DFT results

Task: estimate the HSE06 on r2SCAN geometries result for an In atom (bonded to 6 O; 2.48 Å from the defect) at interstitial H (charge +1; as a hydroxyl; nearest metals Zn at 2.2 Å, Zn at 2.4 Å, In at 2.5 Å, Ga at 2.7 Å and Ga at 2.8 Å) in a-InGaZnO4 (remark: such values missed their lab check, which had only other elements; a learned potential made the glass).
Answer: ¹¹⁵In C_Q 91 MHz

Task: estimate the LAK on r2SCAN geometries result for an In atom (bonded to 5 O; to 4 O without the defect; 3.76 Å from the defect) at interstitial H (charge -1; as H on metal; nearest metals Ga at 1.6 Å, In at 2.2 Å, Zn at 3.2 Å, Zn at 3.3 Å and Zn at 3.3 Å) in amorphous phase of In-Ga-Zn-O with 3:1:2 cation stoichiometry (remark: such values missed their lab check, which had only other elements; a learned potential made the glass; usually not the lowest form at this charge).
Answer: ¹¹⁵In C_Q 243 MHz

Q: What does LAK on r2SCAN geometries give for an In atom (bonded to 4 O; 3.08 Å from the defect) at an O vacancy holding two H (charge +2; as one H on metal and a hydroxyl; the missing O was bonded to 1 In, 1 Ga and 2 Zn; nearest metals Ga at 1.8 Å, Zn at 2.1 Å, In at 2.5 Å, Zn at 2.9 Å and Zn at 3.5 Å) in amorphous phase of In-Ga-Zn-O with 4:2:3 cation stoichiometry (remark: such values missed their lab check, which had only other elements; a learned potential made the glass)?
A: The ¹¹⁵In C_Q is 355 MHz.

Task: estimate the DFT-r2SCAN result for an In atom (with a share of the trapped electrons; neighbours O at 2.09, 2.26 and 2.32 Å; nearest metal Zn at 2.60 Å; 3.84 Å from the defect) at interstitial H (charge -1; as a hydroxyl; nearest metals Ga at 2.4 Å, Zn at 2.5 Å, In at 2.6 Å, Zn at 2.7 Å and Ga at 3.1 Å) in amorphous phase of In-Ga-Zn-O with 2:1:1 cation stoichiometry (remark: such values missed their lab check, which had only other elements; a learned potential made the glass; metals trap two of the electrons, and in HSE06 such forms are almost never as stable as charge +1; includes a lasting rearrangement of the glass).
Answer: ¹¹⁵In C_Q -443 MHz and asymmetry parameter η of the electric field gradient tensor 0.15

Q: What does DFT-r2SCAN give for an In atom (bonded to 5 O and 1 H; to 5 O without the defect; 1.98 Å from the defect) at an O vacancy holding one H (charge +1; as H on metal; the missing O was bonded to 4 In; nearest metals In at 2.2 Å, In at 2.3 Å, In at 2.5 Å, In at 2.7 Å and Zn at 2.9 Å) in amorphous indium-zinc oxide (5:1 In:Zn) (remark: such values missed their lab check, which had only other elements; a learned potential made the glass; the sign means little, as η is near 1)?
A: The ¹¹⁵In C_Q is 228 MHz and the asymmetry parameter η of the electric field gradient tensor is 0.98.

Q: What does LAK on r2SCAN geometries give for an In atom (bonded to 6 O; 2.88 Å from the defect) at interstitial H (charge -1; as a hydroxyl; nearest metals In at 2.7 Å, In at 2.7 Å, In at 2.7 Å, In at 2.8 Å and In at 2.9 Å) in amorphous indium-gallium oxide (3:1 In:Ga) (remark: such values missed their lab check, which had only other elements; a learned potential made the glass; it may ionize in a larger cell; metals trap two of the electrons, and in HSE06 such forms are almost never as stable as charge +1)?
A: The ¹¹⁵In C_Q is 153 MHz.

Q: What does HSE06 on r2SCAN geometries give for an In atom (bonded to 4 O; to 5 O without the defect; 2.33 Å from the defect) at an O vacancy (charge 0; the missing O was bonded to 3 In; nearest metals In at 1.7 Å, In at 2.1 Å, In at 2.3 Å, In at 3.3 Å and In at 4.0 Å) in amorphous In2O3 (remark: such values missed their lab check, which had only other elements; a learned potential made the glass; the structure isn't a minimum in HSE06; it may ionize in a larger cell)?
A: The ¹¹⁵In C_Q is 246 MHz.

Task: estimate the LAK on r2SCAN geometries result for an In atom (bonded to 5 O and 1 H; to 6 O without the defect; 2.31 Å from the defect) at an O vacancy holding one H (charge +1; as H on metal; the missing O was bonded to 4 In; nearest metals In at 2.2 Å, In at 2.2 Å, In at 2.3 Å, In at 2.3 Å and In at 3.4 Å) in amorphous phase of In-Ga-Zn-O with 10:1:1 cation stoichiometry (remark: such values missed their lab check, which had only other elements; a learned potential made the glass).
Answer: ¹¹⁵In C_Q 150 MHz

Task: estimate the DFT-r2SCAN result for an In atom (bonded to 5 O; 3.90 Å from the defect) at interstitial H (charge -1; as H on metal; nearest metals Zn at 1.7 Å, Zn at 1.7 Å, Zn at 2.7 Å, In at 2.9 Å and Zn at 3.0 Å) in amorphous phase of In-Ga-Zn-O with 1:1:2 cation stoichiometry (remark: such values missed their lab check, which had only other elements; a learned potential made the glass; usually not the lowest form at this charge).
Answer: ¹¹⁵In C_Q 221 MHz and asymmetry parameter η of the electric field gradient tensor 0.48

Task: estimate the LAK on r2SCAN geometries result for an In atom (bonded to 5 O; 3.57 Å from the defect) at an O vacancy holding one H (charge -1; as H on metal; the missing O was bonded to 2 In and 1 Ga; nearest metals In at 1.7 Å, In at 1.8 Å, In at 2.1 Å, In at 3.0 Å and In at 3.6 Å) in amorphous In-Ga-Zn oxide (In:Ga:Zn = 4:1:1) (remark: such values missed their lab check, which had only other elements; a learned potential made the glass; it may ionize in a larger cell; metals trap two of the electrons, and in HSE06 such forms are almost never as stable as charge +1).
Answer: ¹¹⁵In C_Q 207 MHz

Q: What does r2SCAN with semicore states give for an In atom (bonded to 6 O at 2.06 to 2.40 Å) in amorphous indium-gallium oxide (1:1 In:Ga) (undefected host, quenched structure no. 2) (remark: such values missed their lab check, which had only other elements; a learned potential made the glass)?
A: The ¹¹⁵In C_Q is 257 MHz.

Task: estimate the DFT-r2SCAN result for an In atom (bonded to 6 O; to 5 O without the defect; 3.90 Å from the defect) at an O vacancy (charge +2; the missing O was bonded to 4 In; nearest metals In at 2.0 Å, In at 2.1 Å, In at 2.3 Å, In at 2.6 Å and In at 3.4 Å) in amorphous indium-zinc oxide (2:1 In:Zn) (remark: such values missed their lab check, which had only other elements; a learned potential made the glass).
Answer: ¹¹⁵In C_Q 336 MHz and asymmetry parameter η of the electric field gradient tensor 0.46